First-principles data

Task: estimate the scalar-relativistic ωB97M-V result for a free pair of neutral indium and iodine atoms (collision: head-on, energy: CM frame, electronic state: lowest found) (remark: not checked against measurements).
Answer: minimum internuclear distance at a collision energy of 1000 eV 0.736 angstrom and minimum internuclear distance at a collision energy of 3000 eV 0.530 angstrom

Q: What does scalar-relativistic CCSD(T) give for a free pair of neutral cobalt and iodine atoms (collision: head-on, energy: CM frame, electronic state: lowest found) (remark: not checked against measurements)?
A: The minimum internuclear distance at a collision energy of 1 eV is 1.847 angstrom, the minimum internuclear distance at a collision energy of 3 eV is 1.760 angstrom, the minimum internuclear distance at a collision energy of 10 eV is 1.588 angstrom, the minimum internuclear distance at a collision energy of 30 eV is 1.368 angstrom and the minimum internuclear distance at a collision energy of 100 eV is 1.098 angstrom.

Q: What does scalar-relativistic ωB97M-V give for a free pair of neutral scandium and cobalt atoms (collision: head-on, energy: CM frame, electronic state: lowest found) (remark: not checked against measurements)?
A: The minimum internuclear distance at a collision energy of 1000 eV is 0.507 angstrom and the minimum internuclear distance at a collision energy of 3000 eV is 0.3404 angstrom.

Q: What does scalar-relativistic ωB97M-V give for a free pair of neutral chlorine and silver atoms (collision: head-on, energy: CM frame, electronic state: lowest found) (remark: not checked against measurements)?
A: The minimum internuclear distance at a collision energy of 1 eV is 1.731 angstrom, the minimum internuclear distance at a collision energy of 3 eV is 1.659 angstrom, the minimum internuclear distance at a collision energy of 10 eV is 1.502 angstrom, the minimum internuclear distance at a collision energy of 30 eV is 1.288 angstrom, the minimum internuclear distance at a collision energy of 100 eV is 1.022 angstrom and the minimum internuclear distance at a collision energy of 300 eV is 0.800 angstrom.

Task: estimate the scalar-relativistic MP2 result for a free pair of neutral lanthanum and tungsten atoms (collision: head-on, energy: CM frame, electronic state: lowest found) (remark: not checked against measurements; lacks spin-orbit coupling, which matters here; far from CCSD(T), as second order isn't enough).
Answer: minimum internuclear distance at a collision energy of 1 eV 1.827 angstrom, minimum internuclear distance at a collision energy of 3 eV 1.770 angstrom and minimum internuclear distance at a collision energy of 10 eV 1.654 angstrom

Task: estimate the scalar-relativistic ωB97M-V result for a free pair of neutral copper and cadmium atoms (collision: head-on, energy: CM frame, electronic state: lowest found) (remark: not checked against measurements).
Answer: minimum internuclear distance at a collision energy of 1 eV 2.002 angstrom, minimum internuclear distance at a collision energy of 3 eV 1.841 angstrom, minimum internuclear distance at a collision energy of 10 eV 1.608 angstrom, minimum internuclear distance at a collision energy of 30 eV 1.369 angstrom, minimum internuclear distance at a collision energy of 100 eV 1.101 angstrom and minimum internuclear distance at a collision energy of 300 eV 0.853 angstrom

Task: estimate the scalar-relativistic r2SCAN result for a free pair of neutral scandium and indium atoms (collision: head-on, energy: CM frame, electronic state: lowest found) (remark: not checked against measurements).
Answer: minimum internuclear distance at a collision energy of 1 eV 2.138 angstrom, minimum internuclear distance at a collision energy of 3 eV 1.968 angstrom, minimum internuclear distance at a collision energy of 10 eV 1.700 angstrom, minimum internuclear distance at a collision energy of 30 eV 1.416 angstrom, minimum internuclear distance at a collision energy of 100 eV 1.101 angstrom and minimum internuclear distance at a collision energy of 300 eV 0.835 angstrom

Task: estimate the scalar-relativistic Hartree-Fock result for a free pair of neutral oxygen and iridium atoms (collision: head-on, energy: CM frame, electronic state: lowest found) (remark: not checked against measurements).
Answer: minimum internuclear distance at a collision energy of 300 eV 0.684 angstrom, minimum internuclear distance at a collision energy of 1000 eV 0.4862 angstrom and minimum internuclear distance at a collision energy of 3000 eV 0.3298 angstrom

Task: estimate the scalar-relativistic PBE0 result for a free pair of neutral beryllium and tellurium atoms (collision: head-on, energy: CM frame, electronic state: lowest found) (remark: not checked against measurements).
Answer: minimum internuclear distance at a collision energy of 1000 eV 0.3746 angstrom and minimum internuclear distance at a collision energy of 3000 eV 0.2333 angstrom

Task: estimate the scalar-relativistic LDA result for a free pair of neutral manganese and tungsten atoms (collision: head-on, energy: CM frame, electronic state: lowest found) (remark: not checked against measurements).
Answer: minimum internuclear distance at a collision energy of 300 eV 0.835 angstrom, minimum internuclear distance at a collision energy of 1000 eV 0.633 angstrom and minimum internuclear distance at a collision energy of 3000 eV 0.458 angstrom

Task: estimate the scalar-relativistic ωB97M-V result for a free pair of neutral scandium and technetium atoms (collision: head-on, energy: CM frame, electronic state: lowest found) (remark: not checked against measurements).
Answer: minimum internuclear distance at a collision energy of 1000 eV 0.579 angstrom and minimum internuclear distance at a collision energy of 3000 eV 0.3974 angstrom

Task: estimate the scalar-relativistic ωB97M-V result for a free pair of neutral bromine and osmium atoms (collision: head-on, energy: CM frame, electronic state: lowest found) (remark: not checked against measurements; lacks spin-orbit coupling, which matters here).
Answer: minimum internuclear distance at a collision energy of 1 eV 1.839 angstrom, minimum internuclear distance at a collision energy of 3 eV 1.767 angstrom, minimum internuclear distance at a collision energy of 10 eV 1.619 angstrom, minimum internuclear distance at a collision energy of 30 eV 1.418 angstrom and minimum internuclear distance at a collision energy of 100 eV 1.164 angstrom